DFT results

formula & space group & case & method & remark & ΔV_rel (q = -2, EF = EV) [Å³] & relaxation volume (charge state -2, electron reservoir at the CBM) [Å³] \\
\hline
α-quartz SiO2 & P3221 & S on O's site next to a vacancy of Si, in its lowest form at each charge & HSE06 & depends on the cell's size; energies and stresses disagree on it; not checked against measurements & -6.2 & -39.8 \\